{"formula": "SnGe3SSe3", "sg": "Pm", "xc": "rev-vdW-DF2", "remark": "doubtful", "electron effective mass m* [m0]": 0.23}
{"formula": "TiSiO4", "sg": "Cmmm", "xc": "PBE", "remark": "doubtful", "lowest optical phonon frequency at Γ (imaginary shown as negative) [cm^-1]": 25.90, "⟨ε_∞⟩": 5.748}
{"formula": "VNbC2", "sg": "P-6m2", "xc": "PBE", "lattice constant a [Å]": 2.963, "lattice parameter c [Å]": 5.529, "theoretical density [g/cc]": 6.631, "mean NN distance [Å]": 2.174, "minimum distance from V to its nearest neighbors [Å]": 2.147, "distance from vanadium to the furthest atom in its first coordination sphere [Å]": 2.147}
{"formula": "orthorhombic B4FeY", "sg": "Pbam", "xc": "PBE", "maximum spin magnetic moment on a single atom [Bohr magnetons]": 0.000}